Calculated properties

HfFe₂O in Cmmm, No. 65, uud state | DFT-PBEsol | largest spin moment on one atom: 2.521 μB | energy relative to the parallel start: 8.709 meV per Fe atom | density of states within about 0.4 eV of the Fermi level: 0.682 states/eV per atom | spin polarisation near the Fermi level: -10.66 %
Ba₃SiCl₂ in Immm, No. 71 | PET-MAD-S 1.6 (machine-learned potential) | formation energy: -1.72 eV/atom
NaLi₂MoO₄ in P-42c, No. 112 | DFT-r2SCAN | formation energy: -2.13 eV/atom
K₂ZrTaO₆ in Fm-3m, No. 225 | DFT-HSE06 (remark: without LO-TO splitting) | highest zone-center phonon: 873 cm-1